Computed values

At the r2SCAN meta-GGA level, the cobalt germanide Co₃Ge in Cmcm, orthorhombic shows an imaginary part of the interband dielectric function at 3 eV of 12 and an imaginary part of the interband dielectric function at 5 eV of 8.1.

According to r2SCAN meta-GGA, SrMg9Ga2 in I41/amd has an imaginary part of the interband dielectric function at 0.5 eV of 87, an imaginary part of the interband dielectric function at 0.75 eV of 71, an imaginary part of the interband dielectric function at 1 eV of 80, an imaginary part of the interband dielectric function at 1.25 eV of 59, an imaginary part of the interband dielectric function at 1.5 eV of 42 and an imaginary part of the interband dielectric function at 2 eV of 22.

According to r2SCAN meta-GGA, intermetallic Pd₃Au₃InAl₂ in P-62m, hexagonal has an imaginary part of the interband dielectric function at 0.5 eV of 32, an imaginary part of the interband dielectric function at 0.75 eV of 51, an imaginary part of the interband dielectric function at 1 eV of 43, an imaginary part of the interband dielectric function at 1.25 eV of 25, an imaginary part of the interband dielectric function at 1.5 eV of 23 and an imaginary part of the interband dielectric function at 2 eV of 17.

According to r2SCAN meta-GGA, intermetallic TiAgAl in Cmcm, orthorhombic has an imaginary part of the interband dielectric function at 0.5 eV of 36, an imaginary part of the interband dielectric function at 0.75 eV of 46, an imaginary part of the interband dielectric function at 1 eV of 36, an imaginary part of the interband dielectric function at 1.25 eV of 26, an imaginary part of the interband dielectric function at 1.5 eV of 25 and an imaginary part of the interband dielectric function at 2 eV of 24.